LaNiAu in P2₁/c by r²SCAN -> plasma frequency ω_p 2.77 eV, rms electron group velocity at E_F 3.16 ×10⁵ m/s, figure of merit ρ_0λ 21.9 ×10⁻¹⁶ Ω m², minimum unscreened plasma frequency 2.42 eV, maximum Drude plasma frequency 3.01 eV, product of bulk resistivity and mean free path (ρ_0λ) along the optimal axis 19.4 ×10⁻¹⁶ Ω m²
La₂AgSn₃ in Fmmm by r²SCAN -> plasma frequency ω_p 2.40 eV, rms electron group velocity at E_F 4.28 ×10⁵ m/s, figure of merit ρ_0λ 39.6 ×10⁻¹⁶ Ω m², minimum unscreened plasma frequency 2.17 eV, maximum Drude plasma frequency 2.70 eV, product of bulk resistivity and mean free path (ρ_0λ) along the optimal axis 34.5 ×10⁻¹⁶ Ω m²
ZnNiRhO₄ in Imma by r2SCAN+U -> plasma frequency ω_p 1.37 eV, rms electron group velocity at E_F 1.41 ×10⁵ m/s, figure of merit ρ_0λ 40.0 ×10⁻¹⁶ Ω m², minimum unscreened plasma frequency 1.29 eV, maximum Drude plasma frequency 1.50 eV, product of bulk resistivity and mean free path (ρ_0λ) along the optimal axis 37.2 ×10⁻¹⁶ Ω m²
ScMgNiRu in F4̄3m by r²SCAN -> plasma frequency ω_p 5.55 eV, rms electron group velocity at E_F 5.57 ×10⁵ m/s, figure of merit ρ_0λ 9.17 ×10⁻¹⁶ Ω m²
HfCoRhZn in F4̄3m by r²SCAN -> plasma frequency ω_p 3.07 eV, rms electron group velocity at E_F 4.23 ×10⁵ m/s, figure of merit ρ_0λ 24.2 ×10⁻¹⁶ Ω m²
Fe2WAl in P4/mmm by r²SCAN -> plasma frequency ω_p 3.36 eV, rms electron group velocity at E_F 3.60 ×10⁵ m/s, figure of merit ρ_0λ 16.9 ×10⁻¹⁶ Ω m², minimum unscreened plasma frequency 2.41 eV, maximum Drude plasma frequency 3.75 eV, product of bulk resistivity and mean free path (ρ_0λ) along the optimal axis 14.2 ×10⁻¹⁶ Ω m²
YNi5P3 in Cmcm by r²SCAN -> plasma frequency ω_p 2.61 eV, rms electron group velocity at E_F 2.49 ×10⁵ m/s, figure of merit ρ_0λ 19.6 ×10⁻¹⁶ Ω m², minimum unscreened plasma frequency 2.49 eV, maximum Drude plasma frequency 2.69 eV, product of bulk resistivity and mean free path (ρ_0λ) along the optimal axis 17.3 ×10⁻¹⁶ Ω m²
RuPd3Pt12 in P4/mmm by r²SCAN -> plasma frequency ω_p 5.46 eV, rms electron group velocity at E_F 3.41 ×10⁵ m/s, figure of merit ρ_0λ 6.93 ×10⁻¹⁶ Ω m², minimum unscreened plasma frequency 4.64 eV, maximum Drude plasma frequency 5.82 eV, product of bulk resistivity and mean free path (ρ_0λ) along the optimal axis 6.13 ×10⁻¹⁶ Ω m²
CoPtP in F4̄3m by r²SCAN -> plasma frequency ω_p 4.94 eV, rms electron group velocity at E_F 6.14 ×10⁵ m/s, figure of merit ρ_0λ 12.8 ×10⁻¹⁶ Ω m²
Mg₅Ga in Cmmm by r²SCAN -> plasma frequency ω_p 7.39 eV, rms electron group velocity at E_F 10.9 ×10⁵ m/s, figure of merit ρ_0λ 10.1 ×10⁻¹⁶ Ω m², minimum unscreened plasma frequency 7.33 eV, maximum Drude plasma frequency 7.48 eV, product of bulk resistivity and mean free path (ρ_0λ) along the optimal axis 9.99 ×10⁻¹⁶ Ω m²
ScCo₆P₄ in P6̄m2 by r²SCAN -> plasma frequency ω_p 0.39 eV, rms electron group velocity at E_F 1.35 ×10⁵ m/s, figure of merit ρ_0λ 460 ×10⁻¹⁶ Ω m², minimum unscreened plasma frequency 0.31 eV, maximum Drude plasma frequency 0.43 eV, product of bulk resistivity and mean free path (ρ_0λ) along the optimal axis 380 ×10⁻¹⁶ Ω m²
CaZr₄S₈ in C2/m by r²SCAN -> plasma frequency ω_p 2.77 eV, rms electron group velocity at E_F 4.16 ×10⁵ m/s, figure of merit ρ_0λ 27.8 ×10⁻¹⁶ Ω m², minimum unscreened plasma frequency 0.23 eV, maximum Drude plasma frequency 3.43 eV, product of bulk resistivity and mean free path (ρ_0λ) along the optimal axis 18.1 ×10⁻¹⁶ Ω m²
RuIrP in F4̄3m by r²SCAN -> plasma frequency ω_p 8.19 eV, rms electron group velocity at E_F 6.72 ×10⁵ m/s, figure of merit ρ_0λ 5.39 ×10⁻¹⁶ Ω m²
Ca₂Au₇Zn₁₂ in P3̄ by r²SCAN -> plasma frequency ω_p 5.07 eV, rms electron group velocity at E_F 7.51 ×10⁵ m/s, figure of merit ρ_0λ 15.3 ×10⁻¹⁶ Ω m², minimum unscreened plasma frequency 4.54 eV, maximum Drude plasma frequency 6.00 eV, product of bulk resistivity and mean free path (ρ_0λ) along the optimal axis 11.1 ×10⁻¹⁶ Ω m²
La₂Pd₃ZnAs₄ in P4̄m2 by r²SCAN -> plasma frequency ω_p 3.20 eV, rms electron group velocity at E_F 4.33 ×10⁵ m/s, figure of merit ρ_0λ 22.8 ×10⁻¹⁶ Ω m², minimum unscreened plasma frequency 2.17 eV, maximum Drude plasma frequency 3.61 eV, product of bulk resistivity and mean free path (ρ_0λ) along the optimal axis 18.6 ×10⁻¹⁶ Ω m²
HfV₄Mo in F4̄3m by r²SCAN -> plasma frequency ω_p 2.93 eV, rms electron group velocity at E_F 1.66 ×10⁵ m/s, figure of merit ρ_0λ 11.2 ×10⁻¹⁶ Ω m², spin polarisation of the current 2 %